Ti2CoIn (P-1, triclinic), Al-on-Co substitution (Al_Co), substituted fraction x = 1/6; r²SCAN (remark: doubtful: the average over energy may be far from the value at the Fermi level itself, and can even change the other way); DOS within ~0.4 eV of E_F 0.768 states/eV per atom
Cu2ZnAl2 (P2/c), Ga substituting for Zn, 1 in 6; SOGGA; DOS within ~0.4 eV of E_F 0.223 states/eV per atom
K2MgCoH6 (P-3, trigonal), neutral H interstitial (H_i), supercell of 30 atoms; LDA; DOS within ~0.4 eV of E_F 0.184 states/eV per atom
MgMoIr2 (P4/mmm, tetragonal), Pd-on-Ir substitution (Pd_Ir), substituted fraction x = 1/16; HSE; DOS within ~0.4 eV of E_F 0.397 states/eV per atom
CaAuAgIn (F-43m, cubic), neutral antisite Ag on the In sublattice (Ag_In), supercell of 32 atoms; r²SCAN+SOC; DOS within ~0.4 eV of E_F 0.363 states/eV per atom
Y4Rh3Pd (P4/mmm), neutral Pd-on-Rh antisite (site 2 of 3), 32-atom cell; HSE; DOS within ~0.4 eV of E_F 0.453 states/eV per atom
YNiCu (Pmma), neutral Ni vacancy, 24-atom cell; HSE; DOS within ~0.4 eV of E_F 0.457 states/eV per atom
Mo2CoAl9 (P1, triclinic), neutral missing Al atom (v_Al) (site 2 of 5), supercell of 36 atoms; GGA-PBEsol; DOS within ~0.4 eV of E_F 0.536 states/eV per atom
L12 FePt3 (Pm-3m, cubic), Sc-on-Fe substitution (Sc_Fe), substituted fraction x = 1/8; r²SCAN+rVV10 (remark: not the ground state); DOS within ~0.4 eV of E_F 0.712 states/eV per atom; DOS spin polarization near E_F -23.01 %; net spin magnetic moment per cell 34.47 μ_B; maximum local spin moment 3.626 μ_B
TiCuAl5 (R3m, rhombohedral), Zn-on-Al substitution (Zn_Al) (site 4 of 5), substituted fraction x = 1/20; r²SCAN; DOS within ~0.4 eV of E_F 0.549 states/eV per atom
CrPt7 (Fm-3m, cubic), Fe-on-Cr substitution (Fe_Cr), substituted fraction x = 1/4; GGA-PBEsol; DOS within ~0.4 eV of E_F 1.319 states/eV per atom; DOS spin polarization near E_F 15.45 %; net spin magnetic moment per cell 15.12 μ_B; maximum local spin moment 3.291 μ_B
La2Pt2Ge3 (P21/m, monoclinic), K-on-La substitution (K_La) (9-fold site), substituted fraction x = 1/8; rev-vdW-DF2; DOS within ~0.4 eV of E_F 0.412 states/eV per atom
SrPdIn4 (P21/m, monoclinic), La-on-Sr substitution (La_Sr), substituted fraction x = 1/4; r²SCAN; DOS within ~0.4 eV of E_F 0.358 states/eV per atom
Pd2Ge (P31m, trigonal), As-on-Pd substitution (As_Pd) (11-fold site), substituted fraction x = 1/18; LDA; DOS within ~0.4 eV of E_F 0.245 states/eV per atom
Mn3Fe8Si5 (Pm-3m, cubic), neutral antisite Si on the Fe sublattice (Si_Fe), supercell of 32 atoms; optB86b-vdW; DOS within ~0.4 eV of E_F 0.652 states/eV per atom; DOS spin polarization near E_F 74.90 %; net spin magnetic moment per cell 20 μ_B; maximum local spin moment 2.616 μ_B
TiCu2Ge (P4/mmm, tetragonal); HSE; DOS within ~0.4 eV of E_F 0.378 states/eV per atom